r²SCAN run on Cs₂AuAsI₆ [P4/mmm] finished: D_calc = 5.320 g/cm³, ⟨dNN⟩ = 3.109 angstrom, a = 5.743 angstrom, unit-cell edge length c = 12.29 angstrom, average As-site bond length (6 nearest neighbors) = 2.873 angstrom